Relaxed structures from a DFT study of these cases, among others:
- the reaction GaH2* + F* + H2(g) → GaH3* + HF(g) at a top Ga atom (originally bonded to 5 F) on GaF3(01-12) at its fivefold site
- the reaction GaH3* → Ga vacancy + GaH3(g) at a top Ga atom (originally bonded to 5 F) on GaF3(01-12) at its fivefold site
- the reaction Ga* + 3 F* → Ga vacancy + GaF3(g) at a top Ga atom (originally bonded to 5 F) on GaF3(01-12) at its fivefold site
- the reaction Ga* + 3 F* + 3 H2(g) → Ga vacancy + GaH3(g) + 3 HF(g) at a top Ga atom (originally bonded to 5 F) on GaF3(01-12) at its fivefold site
- the vacancy left by removing a top Ga atom (originally bonded to 5 F) and 3 F on GaF3(01-12) at its fivefold site
- the etch reaction GaF3(s) + 3 H2(g) → GaH3(g) + 3 HF(g) of bulk GaF3 (R-3c)
- gaseous GaH3
- the reaction GaH2* + F* + SiH4(g) → GaH3* + SiH3F(g) at a top Ga atom (originally bonded to 5 F) on GaF3(01-12) at its fivefold site

They can include metastable forms and reference structures, such as a clean host or a free molecule. Learned potentials proposed many of the starting structures, and made any amorphous part.

A slab (F141Ga48H3), relaxed in r2SCAN+rVV10 with the first 56 atoms held:
192
Lattice="14.2072 0 0 0.9766 14.1736 0 0 0 30" pbc="T T F"
F 6.819 0.623 6
F 13.922 0.623 6
F 3.511 4.167 6.001
F 10.614 4.166 6
F 7.306 7.71 6
F 14.411 7.71 6
F 3.999 11.253 6
F 11.103 11.253 6
F 2.131 0.551 7.268
F 9.235 0.551 7.268
F 4.355 1.89 7.332
F 11.459 1.89 7.331
F 5.927 4.095 7.269
F 13.031 4.095 7.268
F 1.047 5.433 7.332
F 8.151 5.433 7.331
F 2.62 7.638 7.269
F 9.723 7.638 7.268
F 4.843 8.977 7.332
F 11.947 8.977 7.331
F 6.415 11.182 7.269
F 13.519 11.181 7.269
F 1.536 12.52 7.332
F 8.639 12.52 7.331
Ga 0.254 0.226 7.605
Ga 7.357 0.226 7.605
Ga 4.05 3.77 7.606
Ga 11.153 3.77 7.605
Ga 0.742 7.313 7.606
Ga 7.846 7.313 7.605
Ga 4.538 10.857 7.606
Ga 11.642 10.857 7.605
Ga 3.792 0.278 8.02
Ga 10.896 0.278 8.02
Ga 0.484 3.821 8.02
Ga 7.588 3.821 8.02
Ga 4.28 7.365 8.02
Ga 11.384 7.365 8.02
Ga 0.973 10.908 8.02
Ga 8.076 10.908 8.02
F 7.137 2.047 8.249
F 14.241 2.047 8.249
F 2.252 3.317 8.225
F 9.355 3.317 8.225
F 3.829 5.591 8.25
F 10.933 5.591 8.249
F 6.048 6.86 8.226
F 13.151 6.86 8.225
F 7.626 9.134 8.249
F 14.729 9.134 8.25
F 2.74 10.403 8.226
F 9.844 10.403 8.225
F 4.318 12.678 8.249
F 11.421 12.678 8.249
F 6.536 13.947 8.225
F 13.639 13.947 8.225
F 4.58 3.439 9.461
F 11.673 3.447 9.473
F 1.221 7.021 9.528
F 8.369 6.994 9.465
F 5.062 10.536 9.464
F 12.159 10.544 9.467
F 1.749 14.065 9.458
F 8.857 14.084 9.466
F 3.414 0.88 9.708
F 10.522 0.886 9.709
F 7.225 4.42 9.714
F 14.266 4.463 9.674
F 3.923 7.959 9.713
F 11.048 7.967 9.717
F 7.7 11.516 9.707
F 14.803 11.494 9.713
F 0.995 2.225 10.797
F 2.468 4.412 10.807
F 2.949 11.516 10.835
F 5.765 0.894 10.856
F 12.871 0.899 10.867
F 8.117 2.25 10.877
F 9.577 4.437 10.898
F 4.829 5.767 10.88
F 11.923 5.779 10.869
F 6.268 7.974 10.861
F 8.606 9.339 10.868
F 10.045 11.532 10.85
F 5.294 12.877 10.873
F 12.398 12.887 10.87
F 13.392 7.972 10.97
F 1.497 9.307 10.958
Ga 0.463 0.456 11.208
Ga 7.569 0.474 11.217
Ga 4.273 4.006 11.212
Ga 11.382 4.018 11.23
Ga 8.069 7.56 11.222
Ga 4.744 11.093 11.217
Ga 11.847 11.106 11.222
Ga 0.716 4.003 11.362
Ga 0.975 7.538 11.361
Ga 4.026 0.469 11.475
Ga 11.125 0.479 11.478
Ga 7.823 4.022 11.487
Ga 4.529 7.553 11.484
Ga 11.624 7.565 11.498
Ga 1.203 11.099 11.477
Ga 8.307 11.109 11.477
F 2.212 0.064 11.826
F 9.317 0.07 11.836
F 3.728 2.301 11.831
F 10.842 2.31 11.842
F 6.011 3.592 11.838
F 13.142 3.59 11.835
F 7.527 5.845 11.842
F 2.746 7.072 11.814
F 9.81 7.129 11.808
F 4.226 9.381 11.838
F 11.307 9.404 11.836
F 6.498 10.69 11.821
F 13.592 10.702 11.834
F 0.903 12.939 11.826
F 8.011 12.943 11.834
F 0.451 5.776 11.881
F 0.111 1.091 12.999
F 7.193 1.118 12.986
F 3.841 4.61 13.002
F 11.099 4.644 13.031
F 7.742 8.194 12.994
F 4.387 11.745 12.981
F 11.458 11.786 12.973
F 1.288 3.49 13.085
F 4.561 0.154 13.239
F 11.667 0.155 13.242
F 8.374 3.673 13.238
F 5.107 7.178 13.215
F 12.122 7.19 13.219
F 0.717 8.025 13.193
F 1.783 10.809 13.195
F 8.839 10.785 13.235
F 2.461 1.019 14.434
F 11.976 2.47 14.426
F 6.273 4.571 14.403
F 3.025 8.081 14.374
F 5.367 9.531 14.431
F 13.837 11.767 14.418
F 9.57 1.051 14.469
F 4.81 2.46 14.513
F 8.67 5.969 14.481
F 10.123 8.081 14.52
F 12.428 9.617 14.481
F 6.742 11.669 14.46
F 2.032 13.014 14.524
F 9.117 13.096 14.467
F 1.417 5.799 14.554
Ga 0.683 0.613 14.672
Ga 7.762 0.71 14.675
Ga 4.482 4.259 14.681
Ga 8.323 7.787 14.689
Ga 4.939 11.311 14.674
Ga 12.048 11.396 14.664
Ga 1.053 4.062 14.813
Ga 11.547 4.232 14.752
F 13.442 4.476 14.949
Ga 4.265 0.658 15.102
Ga 11.376 0.713 15.086
Ga 8.06 4.233 15.089
Ga 4.771 7.782 15.056
Ga 1.227 7.875 15.064
Ga 1.397 11.18 15.104
Ga 8.546 11.321 15.098
H 13.578 7.442 15.213
Ga 12.015 7.785 15.156
H 0.948 9.607 15.186
F 6.648 7.342 15.333
F 6.114 0.265 15.383
F 13.247 0.307 15.402
F 7.588 2.381 15.428
F 2.793 3.795 15.442
F 9.898 3.75 15.398
F 8.128 9.472 15.432
F 3.319 10.848 15.389
F 10.405 10.949 15.377
F 4.781 12.999 15.428
F 0.597 2.372 15.464
F 4.318 5.899 15.451
F 11.415 5.878 15.497
F 11.886 13.066 15.456
H 1.475 7.495 16.527
F 3.854 1.24 16.692
F 11.086 1.363 16.676
F 7.658 4.774 16.693
F 4.471 8.331 16.681
F 11.498 8.343 16.735
F 1.064 11.829 16.696
F 8.181 11.909 16.696

A slab (F141Ga48H3), relaxed in r2SCAN+rVV10 with the first 56 atoms held:
192
Lattice="14.2072 0 0 0.9766 14.1736 0 0 0 30" pbc="T T F"
F 6.819 0.623 6
F 13.922 0.623 6
F 3.511 4.167 6.001
F 10.614 4.166 6
F 7.306 7.71 6
F 14.411 7.71 6
F 3.999 11.253 6
F 11.103 11.253 6
F 2.131 0.551 7.268
F 9.235 0.551 7.268
F 4.355 1.89 7.332
F 11.459 1.89 7.331
F 5.927 4.095 7.269
F 13.031 4.095 7.268
F 1.047 5.433 7.332
F 8.151 5.433 7.331
F 2.62 7.638 7.269
F 9.723 7.638 7.268
F 4.843 8.977 7.332
F 11.947 8.977 7.331
F 6.415 11.182 7.269
F 13.519 11.181 7.269
F 1.536 12.52 7.332
F 8.639 12.52 7.331
Ga 0.254 0.226 7.605
Ga 7.357 0.226 7.605
Ga 4.05 3.77 7.606
Ga 11.153 3.77 7.605
Ga 0.742 7.313 7.606
Ga 7.846 7.313 7.605
Ga 4.538 10.857 7.606
Ga 11.642 10.857 7.605
Ga 3.792 0.278 8.02
Ga 10.896 0.278 8.02
Ga 0.484 3.821 8.02
Ga 7.588 3.821 8.02
Ga 4.28 7.365 8.02
Ga 11.384 7.365 8.02
Ga 0.973 10.908 8.02
Ga 8.076 10.908 8.02
F 7.137 2.047 8.249
F 14.241 2.047 8.249
F 2.252 3.317 8.225
F 9.355 3.317 8.225
F 3.829 5.591 8.25
F 10.933 5.591 8.249
F 6.048 6.86 8.226
F 13.151 6.86 8.225
F 7.626 9.134 8.249
F 14.729 9.134 8.25
F 2.74 10.403 8.226
F 9.844 10.403 8.225
F 4.318 12.678 8.249
F 11.421 12.678 8.249
F 6.536 13.947 8.225
F 13.639 13.947 8.225
F 4.572 3.445 9.464
F 11.672 3.451 9.465
F 1.242 7.013 9.498
F 8.37 6.994 9.469
F 5.062 10.529 9.462
F 12.161 10.535 9.467
F 1.747 14.075 9.467
F 8.854 14.077 9.465
F 3.42 0.876 9.71
F 10.527 0.878 9.711
F 7.22 4.421 9.711
F 14.325 4.419 9.711
F 3.908 7.97 9.705
F 11.026 7.966 9.714
F 7.702 11.505 9.711
F 14.793 11.516 9.702
F 2.952 11.517 10.83
F 5.769 0.883 10.857
F 12.874 0.886 10.867
F 1.018 2.233 10.874
F 8.12 2.24 10.875
F 2.467 4.427 10.857
F 9.567 4.433 10.863
F 4.827 5.778 10.863
F 11.919 5.79 10.875
F 6.268 7.978 10.862
F 13.372 7.996 10.932
F 1.503 9.327 10.899
F 8.609 9.327 10.878
F 10.048 11.518 10.855
F 5.303 12.868 10.869
F 12.404 12.873 10.876
Ga 0.47 0.465 11.223
Ga 7.572 0.465 11.219
Ga 4.268 4.005 11.219
Ga 11.371 4.012 11.221
Ga 8.071 7.551 11.226
Ga 4.751 11.096 11.213
Ga 11.852 11.1 11.22
Ga 0.967 7.547 11.28
Ga 4.028 0.466 11.48
Ga 11.13 0.474 11.484
Ga 0.723 4.005 11.48
Ga 7.825 4.012 11.482
Ga 4.532 7.553 11.457
Ga 11.615 7.561 11.487
Ga 1.205 11.116 11.452
Ga 8.309 11.101 11.482
F 2.22 0.037 11.819
F 9.32 0.047 11.821
F 3.735 2.294 11.839
F 10.832 2.302 11.838
F 6.017 3.588 11.823
F 13.117 3.581 11.813
F 0.414 5.828 11.849
F 7.527 5.843 11.838
F 2.738 7.111 11.824
F 9.814 7.134 11.837
F 4.217 9.381 11.828
F 11.311 9.392 11.838
F 6.498 10.677 11.823
F 13.605 10.678 11.821
F 0.912 12.929 11.838
F 8.014 12.929 11.839
H 0.747 8.094 12.933
F 0.107 1.056 13.005
F 7.198 1.1 12.987
F 3.911 4.638 12.988
F 11.004 4.651 12.989
F 7.71 8.183 12.997
F 4.377 11.73 12.98
F 11.477 11.742 12.982
F 4.566 0.114 13.232
F 11.666 0.136 13.239
F 1.276 3.645 13.216
F 8.362 3.67 13.237
F 5.01 7.206 13.229
F 12.168 7.226 13.233
F 1.774 10.764 13.184
F 8.846 10.758 13.236
F 2.462 0.942 14.445
F 9.568 1.018 14.419
F 13.385 4.555 14.384
F 1.562 5.969 14.422
F 5.298 9.504 14.43
F 12.447 9.546 14.444
F 13.853 11.66 14.409
F 4.836 2.414 14.475
F 11.951 2.443 14.482
F 6.267 4.535 14.457
F 8.625 5.977 14.473
Ga 1.307 7.879 14.468
H 2.957 7.98 14.538
F 10.087 8.068 14.534
F 6.748 11.616 14.451
F 9.129 13.063 14.473
F 1.967 13.008 14.644
Ga 0.656 0.661 14.71
Ga 7.771 0.688 14.677
Ga 4.465 4.214 14.683
Ga 11.593 4.246 14.678
Ga 8.267 7.773 14.697
Ga 4.942 11.302 14.67
Ga 12.053 11.335 14.674
Ga 4.266 0.648 15.094
Ga 11.358 0.688 15.097
Ga 0.975 4.25 15.064
Ga 8.075 4.21 15.1
Ga 4.709 7.744 15.078
Ga 11.955 7.761 15.104
H 1.094 9.425 15.133
Ga 1.408 11.157 15.081
Ga 8.556 11.3 15.098
F 13.833 7.424 15.236
F 6.126 0.234 15.368
F 13.204 0.261 15.409
F 0.535 2.362 15.404
F 7.628 2.359 15.441
F 2.822 3.777 15.375
F 9.939 3.815 15.368
F 4.324 5.89 15.448
F 6.586 7.354 15.353
F 8.108 9.451 15.442
F 3.298 10.831 15.358
F 10.413 10.872 15.372
F 4.798 12.967 15.438
F 11.897 13.004 15.435
F 11.49 5.915 15.453
F 3.904 1.207 16.7
F 10.946 1.256 16.689
F 0.552 4.758 16.671
F 7.714 4.781 16.702
F 11.65 8.344 16.711
F 4.323 8.365 16.656
F 0.958 11.483 16.731
F 8.192 11.87 16.699

A slab (F141Ga48H3), relaxed in r2SCAN+rVV10 with the first 56 atoms held:
192
Lattice="14.2072 0 0 0.9766 14.1736 0 0 0 30" pbc="T T F"
F 6.819 0.623 6
F 13.922 0.623 6
F 3.511 4.167 6.001
F 10.614 4.166 6
F 7.306 7.71 6
F 14.411 7.71 6
F 3.999 11.253 6
F 11.103 11.253 6
F 2.131 0.551 7.268
F 9.235 0.551 7.268
F 4.355 1.89 7.332
F 11.459 1.89 7.331
F 5.927 4.095 7.269
F 13.031 4.095 7.268
F 1.047 5.433 7.332
F 8.151 5.433 7.331
F 2.62 7.638 7.269
F 9.723 7.638 7.268
F 4.843 8.977 7.332
F 11.947 8.977 7.331
F 6.415 11.182 7.269
F 13.519 11.181 7.269
F 1.536 12.52 7.332
F 8.639 12.52 7.331
Ga 0.254 0.226 7.605
Ga 7.357 0.226 7.605
Ga 4.05 3.77 7.606
Ga 11.153 3.77 7.605
Ga 0.742 7.313 7.606
Ga 7.846 7.313 7.605
Ga 4.538 10.857 7.606
Ga 11.642 10.857 7.605
Ga 3.792 0.278 8.02
Ga 10.896 0.278 8.02
Ga 0.484 3.821 8.02
Ga 7.588 3.821 8.02
Ga 4.28 7.365 8.02
Ga 11.384 7.365 8.02
Ga 0.973 10.908 8.02
Ga 8.076 10.908 8.02
F 7.137 2.047 8.249
F 14.241 2.047 8.249
F 2.252 3.317 8.225
F 9.355 3.317 8.225
F 3.829 5.591 8.25
F 10.933 5.591 8.249
F 6.048 6.86 8.226
F 13.151 6.86 8.225
F 7.626 9.134 8.249
F 14.729 9.134 8.25
F 2.74 10.403 8.226
F 9.844 10.403 8.225
F 4.318 12.678 8.249
F 11.421 12.678 8.249
F 6.536 13.947 8.225
F 13.639 13.947 8.225
F 4.58 3.439 9.46
F 11.671 3.445 9.473
F 1.227 7.027 9.536
F 8.368 6.996 9.463
F 5.059 10.535 9.465
F 12.159 10.55 9.469
F 1.751 14.058 9.455
F 8.854 14.083 9.467
F 3.411 0.882 9.707
F 10.517 0.885 9.708
F 7.222 4.421 9.712
F 14.266 4.467 9.671
F 3.915 7.966 9.709
F 11.069 7.962 9.724
F 7.699 11.515 9.707
F 14.806 11.487 9.716
F 0.995 2.223 10.773
F 2.47 4.417 10.807
F 2.944 11.514 10.847
F 5.762 0.894 10.858
F 12.867 0.896 10.855
F 8.113 2.25 10.873
F 9.575 4.436 10.898
F 4.829 5.769 10.872
F 11.927 5.776 10.862
F 6.271 7.981 10.851
F 8.605 9.341 10.871
F 10.044 11.538 10.855
F 5.288 12.88 10.871
F 12.396 12.887 10.876
F 13.407 7.982 10.999
F 1.504 9.306 10.988
Ga 0.459 0.459 11.199
Ga 7.568 0.475 11.217
Ga 4.273 4.007 11.211
Ga 11.383 4.022 11.23
Ga 8.074 7.56 11.223
Ga 4.744 11.097 11.217
Ga 11.845 11.103 11.228
Ga 0.716 3.997 11.354
Ga 0.979 7.532 11.375
Ga 4.022 0.473 11.473
Ga 11.123 0.481 11.476
Ga 7.822 4.024 11.484
Ga 4.54 7.556 11.463
Ga 11.63 7.559 11.52
Ga 1.198 11.1 11.485
Ga 8.308 11.111 11.479
F 2.206 0.074 11.828
F 9.316 0.073 11.839
F 3.723 2.304 11.829
F 10.845 2.311 11.842
F 6.008 3.592 11.835
F 13.144 3.585 11.83
F 7.517 5.847 11.835
F 2.76 7.084 11.835
F 9.806 7.123 11.801
F 4.227 9.382 11.842
F 11.304 9.406 11.835
F 6.495 10.694 11.822
F 13.593 10.703 11.84
F 0.902 12.942 11.824
F 8.007 12.945 11.834
F 0.451 5.77 11.871
F 0.096 1.115 12.979
F 7.192 1.117 12.985
F 3.847 4.612 13.001
F 11.1 4.639 13.031
F 7.725 8.19 12.992
F 4.381 11.756 12.977
F 11.467 11.787 12.981
F 1.291 3.447 13.065
F 4.546 0.156 13.24
F 11.673 0.17 13.242
F 8.357 3.672 13.234
F 5.071 7.19 13.213
F 12.122 7.175 13.219
F 0.808 7.997 13.238
F 1.769 10.818 13.219
F 8.838 10.788 13.236
F 6.264 4.576 14.418
F 1.53 5.755 14.37
H 3.112 8.039 14.446
F 5.338 9.554 14.436
F 6.741 11.686 14.443
F 13.851 11.772 14.413
F 2.072 13.089 14.413
F 2.464 1.075 14.453
F 9.576 1.051 14.474
F 4.813 2.466 14.493
F 12.007 2.485 14.452
F 8.634 5.968 14.485
F 10.11 8.057 14.488
F 12.405 9.62 14.513
F 9.12 13.1 14.469
Ga 0.683 0.677 14.655
Ga 7.767 0.712 14.673
Ga 4.475 4.261 14.685
Ga 8.318 7.791 14.69
Ga 4.946 11.345 14.67
Ga 12.051 11.388 14.673
Ga 1.057 4.074 14.774
Ga 11.547 4.244 14.758
F 13.463 4.535 14.908
Ga 1.547 7.778 15.015
Ga 4.274 0.68 15.103
Ga 11.384 0.719 15.085
Ga 8.059 4.227 15.092
Ga 4.744 7.796 15.056
Ga 8.546 11.325 15.101
Ga 1.429 11.356 15.071
F 6.618 7.373 15.327
H 13.477 7.355 15.316
Ga 11.996 7.788 15.257
F 0.976 9.578 15.337
F 6.115 0.263 15.375
F 13.265 0.309 15.386
F 7.577 2.376 15.428
F 9.885 3.711 15.36
F 2.786 3.795 15.447
F 8.119 9.479 15.426
F 3.308 10.892 15.364
F 10.396 10.976 15.391
F 4.773 13.024 15.434
F 0.573 2.409 15.465
F 4.308 5.901 15.463
F 11.91 13.067 15.452
F 11.347 5.835 15.562
H 1.434 7.237 16.435
F 3.884 1.27 16.694
F 11.103 1.351 16.683
F 7.66 4.758 16.701
F 4.417 8.355 16.677
F 11.292 8.393 16.748
F 8.14 11.916 16.688
F 1.124 12.027 16.652
